According to PET-MAD-S 1.6 (machine-learned potential), zinc-blende CdSe [F-43m] (+1.6% biaxial strain in the (001) plane) has an energy relative to the unstrained cell of 1.972 meV/atom and a mean in-plane stress, positive in tension of 0.677 GPa.

At the PBEsol level, 4H-metallic silver [P63/mmc] (-4.5% biaxial strain in the (0001) plane) (remark: doubtful) shows an energy relative to the unstrained cell of 61.43 meV/atom.

According to PET-MAD-S 1.6 (machine-learned potential), cubic boron monophosphide (-1.5% biaxial strain in the (111) plane) has an energy relative to the unstrained cell of 7.598 meV/atom and a mean in-plane stress, positive in tension of -7.179 GPa.

According to GFN1-xTB (tight binding), α-elemental tin [Fd-3m] (+2.4% biaxial strain in the (111) plane, other dimensions held) has an energy relative to the unstrained cell of 16.19 meV/atom and a mean in-plane stress, positive in tension of 3.001 GPa.

At the MACE-MPA-0 (machine-learned potential) level, half-Heusler LiAlSi (+2% biaxial strain in the (110) plane, other dimensions held) shows an energy relative to the unstrained cell of 6.427 meV/atom and a mean in-plane stress, positive in tension of 2.847 GPa.

According to PBEsol, indium metal (In) [I4/mmm] (+3% uniaxial strain along [100], other dimensions held) (remark: doubtful) has an energy relative to the unstrained cell of 2.722 meV/atom.

According to PET-MAD-S 1.6 (machine-learned potential), alpha-diplatinum silicide (+1.5% biaxial strain in the (001) plane) (remark: doubtful) has an energy relative to the unstrained cell of 3.902 meV/atom and a mean in-plane stress, positive in tension of 3.031 GPa.

According to PBEsol, fcc La [Fm-3m] (+2% biaxial strain in the (001) plane, other dimensions held) (remark: doubtful) has an energy relative to the unstrained cell of 6.245 meV/atom.

According to LDA, α-alane (aluminum trihydride) (+2% biaxial strain in the (10-10) plane, other dimensions held) has an energy relative to the unstrained cell of 1.606 meV/atom and a mean in-plane stress, positive in tension of 2.544 GPa.

At the r2SCAN level, Ti2CGe MAX phase [P63/mmc] (+1.5% uniaxial strain along [0001]) shows an energy relative to the unstrained cell of 2.393 meV/atom and a uniaxial stress, positive in tension of 3.838 GPa.

According to PET-OMat-S (machine-learned potential), wurtzite gallium mononitride (-2% uniaxial strain along [0001]) has an energy relative to the unstrained cell of 5.250 meV/atom and a uniaxial stress, positive in tension of -6.975 GPa.

According to PET-OMAD-S+D3(BJ) (machine-learned potential), ordered In0.5Al0.5N [R3m] (+3% biaxial strain in the (0001) plane, other dimensions held) has an energy relative to the unstrained cell of 25.44 meV/atom and a mean in-plane stress, positive in tension of 10.04 GPa.

At the MEAM (force field) level, alpha-zirconium [P63/mmc] (+2.4% uniaxial strain along [11-20], other dimensions held) shows an energy relative to the unstrained cell of 5.953 meV/atom and a uniaxial stress, positive in tension of 3.335 GPa.

At the PET-OMat-S (machine-learned potential) level, α-calcium metal (+4.5% shear strain between [001] and [110]) shows an energy relative to the unstrained cell of 3.700 meV/atom and a shear stress of 0.628 GPa.

At the r2SCAN level, silver thioaluminate (AgAlS2) [P3m1] (-0.75% uniaxial strain along [0001]) shows an energy relative to the unstrained cell of 0.535 meV/atom and a uniaxial stress, positive in tension of -1.220 GPa.

At the PBEsol level, BeTe [F-43m] (+3.6% biaxial strain in the (110) plane) shows an energy relative to the unstrained cell of 22.10 meV/atom and a mean in-plane stress, positive in tension of 4.426 GPa.

At the PET-OMAD-S (machine-learned potential) level, calcium subnitride (Ca2N) [R-3m] (+1.5% biaxial strain in the (0001) plane) shows an energy relative to the unstrained cell of 3.888 meV/atom and a mean in-plane stress, positive in tension of 1.606 GPa.

According to Vashishta (force field), 3C-SiC [F-43m] (+5.4% shear strain between [001] and [110]) has an energy relative to the unstrained cell of 12.83 meV/atom and a shear stress of 7.317 GPa.

At the r2SCAN level, hcp elemental lithium [P63/mmc] (+3% uniaxial strain along [0001], other dimensions held) (remark: doubtful: the k-mesh, or the interpolation on it, may be too coarse) shows an energy relative to the unstrained cell of 1.650 meV/atom and a uniaxial stress, positive in tension of 0.973 GPa.

At the PET-MAD-S 1.6 (machine-learned potential) level, Pt2Ga3 [P-3m1] (-0.75% biaxial strain in the (0001) plane) shows an energy relative to the unstrained cell of 0.814 meV/atom and a mean in-plane stress, positive in tension of -1.086 GPa.

According to Stillinger-Weber (force field), ordered ZnS0.5Te0.5 [P-4m2] (+3.6% biaxial strain in the (001) plane, other dimensions held) has an energy relative to the unstrained cell of 36.31 meV/atom and a mean in-plane stress, positive in tension of 5.931 GPa.

At the r2SCAN level, NiSi3P4 [I-42m] (+1% biaxial strain in the (001) plane) shows an energy relative to the unstrained cell of 1.975 meV/atom and a mean in-plane stress, positive in tension of 1.857 GPa.

According to PET-OMat-S (machine-learned potential), AlSb [F-43m] (+1.5% biaxial strain in the (001) plane) has an energy relative to the unstrained cell of 2.968 meV/atom and a mean in-plane stress, positive in tension of 1.061 GPa.

At the LDA level, B2AsSb [P-4m2] (-0.75% biaxial strain in the (001) plane) shows an energy relative to the unstrained cell of 1.585 meV/atom and a mean in-plane stress, positive in tension of -2.055 GPa.